Calculated properties

With HISS + one-dimensional multiphonon theory with HSE06 coupling, we obtain for the (Ca<sub>Ga</sub> + V<sub>O</sub>) complex in beta-gallium oxide (O site: 3-fold Ga coordination, mean distance 1.91 Å, Ga site: 6-fold O coordination, mean distance 2.00 Å, net moment 1 μB (q = +2) and 0 μB (q = +1), metastable geometry for q = +2) (remark: the host also self-traps holes; the repulsion is overstated; such values missed their lab check badly, and real capture can be far faster) a direct multiphonon capture cross-section at 300 K (hole capture at charge +1) of 1.2e-19 cm². With HISS + one-dimensional multiphonon theory with HSE06 coupling, we obtain for the (C<sub>Si</sub> + Ti<sub>Si</sub>) complex in beta-silicon nitride (P6<sub>3</sub>/m) (total magnetization (μB): 0 for q = -2, 1 for q = -3, metastable minimum for q = -3) (remark: the spin is unsure; the repulsion is overstated; such values missed their lab check badly, and real capture can be far faster) a direct multiphonon capture cross-section at 300 K (electron capture at charge -2) of 3.5e-21 cm². Calculations on a C<sub>La</sub> center in hexagonal lanthanum oxide (P-3m1) (net spin moment: 0 μB for charge +1, 1 μB for charge 0) with HSE06 + one-dimensional multiphonon theory (remark: one charge is never the lowest (negative U); from an extrapolated curve; such values missed their lab check badly, and real capture can be far faster) yield a direct multiphonon capture cross-section at 300 K (electron capture at charge +1) of 1.1e-14 cm², a direct multiphonon capture cross-section at 150 K (electron capture at charge +1) of 5.9e-15 cm², a direct multiphonon capture cross-section at 450 K (electron capture at charge +1) of 1.3e-14 cm², a direct multiphonon capture coefficient at 300 K (electron capture at charge +1) of 1.2e-07 cm³/s and an activation energy of the capture cross-section near 300 K (electron capture at charge +1) of 0.02 eV. With r2SCAN + one-dimensional multiphonon theory with HSE06 coupling, we obtain for Al on Ga's site next to a vacancy of N in wurtzite GaN (P63mc) (net spin 1 μB at charge +2 and 0 μB at charge +1) (remark: one charge is never the lowest (negative U); the pair isn't bound at some charges; one charge would lose its carrier to a band; such values missed their lab check badly, and real capture can be far faster) a direct multiphonon capture cross-section at 300 K (hole capture at charge +1) of 1.8e-23 cm². With DD-r2SCAN + one-dimensional multiphonon theory with HSE06 coupling, we obtain for the (N<sub>O</sub> + H<sub>i</sub>) complex in bixbyite indium oxide (Ia-3) (total magnetization (μB): 1 for q = +1, 0 for q = 0, metastable minimum for q = +1) (remark: one charge is never the lowest (negative U); other routes probably dominate; depends on where the coupling is taken; such values missed their lab check badly, and real capture can be far faster) a direct multiphonon capture cross-section at 300 K (electron capture at charge +1) of 3.1e-18 cm². With r2SCAN + one-dimensional multiphonon theory with HSE06 coupling, we obtain for Al on N's site in wurtzite AlN (P63mc) (net spin 3 μB at charge +1 and 2 μB at charge 0) (remark: the carrier changes its orbital on the way; from an extrapolated curve; other routes probably dominate; such values missed their lab check badly, and real capture can be far faster) a direct multiphonon capture cross-section at 300 K (electron capture at charge +1) of 1.8e-17 cm². Calculations on a P<sub>O</sub> center in wurtzite zinc oxide (net spin moment: 1 μB for charge +6, 0 μB for charge +5) with r2SCAN + one-dimensional multiphonon theory with HSE06 coupling (remark: it has rearranged away from the named sites; the same atoms are lower as another defect; an unsure charge correction; one vibration describes it poorly; one charge would lose its carrier to a band; other routes probably dominate; such values missed their lab check badly, and real capture can be far faster) yield a direct multiphonon capture cross-section at 300 K (electron capture at charge +6) of 5.7e-20 cm². With r2SCAN + one-dimensional multiphonon theory with HSE06 coupling, we obtain for the (W<sub>In</sub> + O<sub>i</sub>) complex in IGZO (InGaZnO<sub>4</sub>) (P2/m) (ordered cation arrangement, at the In site with 6 O nearest neighbours, mean distance 2.19 Å, net magnetization 0 μB in charge state +3 and 1 μB in charge state +2, metastable structure in charge state +2) (remark: one charge is never the lowest (negative U); other routes probably dominate; the repulsion is overstated; such values missed their lab check badly, and real capture can be far faster) a direct multiphonon capture cross-section at 300 K (hole capture at charge +2) of 2.3e-23 cm². With DD-r2SCAN + one-dimensional multiphonon theory with HSE06 coupling, we obtain for Re on Al's site in α-Al2O3 (R-3c) (net spin 2 μB at charge 0 and 1 μB at charge -1) (remark: other routes probably dominate; such values missed their lab check badly, and real capture can be far faster) a direct multiphonon capture cross-section at 300 K (electron capture at charge 0) of 5e-24 cm².